| Compound | Space group | Case | Theory | Remark | Electron affinity [eV] | observed |
|---|---|---|---|---|---|---|
| ordered InSe0.5S0.5 | - | sheet | r²SCAN | doubtful | 4.53 | - |
| Ga2AlAs2Sb(010) surface | Cm, monoclinic | 8.4 Å thick film | PBE | - | 3.96 | - |
| HInO2 | Pmn21 | (100) surface, 11.7 Å film | r²SCAN | - | 4.37 | - |
| ordered Sc0.5In0.5N(110) surface | P4/mmm, tetragonal | 11.4 Å thick film | r2SCAN+rVV10 | - | 3.52 | - |
| CuTaO3(11-20) surface | R-3c, rhombohedral | 7.8 Å thick film | RPBE | - | 4.00 | - |
| SnSb2Te4 | R-3m, rhombohedral | sheet, 2-layer stack | rev-vdW-DF2 | - | 4.52 | - |
| wurtzite MgTe(10-10) surface | - | 15.8 Å thick film | r²SCAN | - | 3.07 | - |
| Bi2Te3 | R-3m | sheet, 3 layers | rVV10 | - | 4.59 | Bi2Te3 (R-3m): electron affinity = 5.2 eV |
| ordered In0.25Ga0.25Al0.5N(100) surface | I-4, tetragonal | 9.2 Å thick film | PBE | - | 4.27 | - |
| ordered BiSbSe1.5S0.5Te | Pm, monoclinic | sheet, 1L nanosheet | PBE+D4 | doubtful | 4.60 | - |
| HgCd2SeTe2(100) surface | I-4m2, tetragonal | 9.2 Å thick film | HSEsol | - | 4.26 | - |
| Bi2Te2S | R-3m, rhombohedral | sheet, 3-layer stack | r2SCAN+rVV10 | - | 4.57 | - |
| hexagonal-diamond Ge | P63/mmc | (11-20) surface, 8.0 Å film, hydrogen-capped | PW91 | - | 3.38 | - |
| ordered Mg0.2Hg0.8Te(100) surface | I-4m2, tetragonal | 9.2 Å thick film | r2SCAN+rVV10 | - | 4.19 | - |
| MgSbS3 | - | sheet | PBE0@PBE | - | 4.24 | - |
| In3P2Sb(100) surface | I-4m2, tetragonal | 8.6 Å thick film | PBEsol | - | 4.04 | - |